Simulation summary

C1 Si1 in P6_3mc, #186, Sb on Si's site at the triple Shockley stacking fault (5,3) on (0001), 4H polytype, Zhdanov numbers counted towards the Si face, charge +1 by HSE06 on r2SCAN geometries (VASP) (remark: not checked against measurements; uncertain by about 0.01 eV from the potential step across the fault) → segregation energy (on the site nearest the fault plane, negative if bound, from the bulk's hexagonal site, from the side of the polar fault on which the guest's energy is lower) 0.185 eV, segregation energy (on the lowest site near the fault, negative if bound, from the bulk's hexagonal site, from the side of the polar fault on which the guest's energy is lower) 0.113 eV
single Sr atom on free-standing graphene with a six-atom vacancy (one ring removed) whose 6 edge atoms are each terminated by one H, at the transition state for passing through by r2SCAN+rVV10 → out-of-plane distance from the center plane of the sheet 0.01 angstrom, net atomic charge of Sr from Bader analysis 1.51 e, r_min(Sr–H) 2.28 angstrom, r_min(Sr–C) 2.79 angstrom, deformation energy of the sheet 2.11 eV
Σ15 (5-12)[11-2] symmetric tilt grain boundary in CsCl-type RuAl by r2SCAN (remark: not checked against measurements) → grain boundary formation energy 1.732 J m-2, Vxs/A 0.31 angstrom
inverse spinel Zn2SnO4 in P4_122, #91, Ag incorporated on the Sn sublattice (AgSn), in the growth that favours it most, with chemical potentials relative to the elements of 0 eV for Ag and -3.41 eV for Sn by r2SCAN with HSE06 band edges (remark: not checked against measurements) → defect formation energy at the valence band maximum (q = +1) 1.69 eV, defect formation energy at the valence band maximum (q = 0) 2.96 eV, defect formation energy at the valence band maximum (q = -1) 4.86 eV, defect formation energy at the valence band maximum (q = -2) 7.81 eV, midgap formation energy 2.96 eV
Ti in place of one Ir atom 2.2 Å below the stepped Ir(211) surface by r2SCAN+rVV10 on rescaled rev-vdW-DF2 geometries (remark: the same calculation in rev-vdW-DF2 missed its lab check on pure metals) → formation energy of substitutional Ti on the Ir site (referenced to the elemental solids) -3.25 eV, energy of the impurity at this site relative to the same kind of site 4.6 Å deep (negative means more stable here) -0.55 eV
inward diffusion of H at the Si-terminated C54-TiSi2(111) surface, axes a < b < c, 1.5 H atoms/nm², from its most stable site on the surface to that up to 2.15 Å deep, no tunneling by RPBE + harmonic transition-state theory on rescaled rev-vdW-DF2 geometries and vibrations (remark: not checked against measurements; the clean surface is partly reconstructed) → log₁₀ k (T = 200 °C, k in s⁻¹) 4.6, log₁₀ k (T = 300 °C, k in s⁻¹) 6.1, log₁₀ k (T = 400 °C, k in s⁻¹) 7.1
clean (110) surface of tungsten, C atom (in C6H17N3Si; bonded to 3 H and N; C-N 1.45 Å) of reacted SiH(NMe2)3 (split into C6H18N3Si (on W) and H (on W)), coverage 0.88 per nm² by r2SCAN ΔSCF on r2SCAN+rVV10 geometries (remark: not checked against measurements; other products may be lower) → initial-state part of the C 1s shift (relative to C bonded to 3 H and N in gaseous SiH(NMe2)3, after adding the adsorbate-free surface's work function) 1.14 eV
aqueous conversion of [LaCl(OH)(H2O)7]⁺ (capped square antiprismatic, singlet) to [LaCl(OH)(H2O)6]⁺ (dodecahedral, singlet), balanced by liquid water by LC-ωPBE-D3(BJ)/SMD//B3LYP-D4 with no outer waters (remark: not checked against measurements) → standard ΔG at 25 °C -13.1 kJ/mol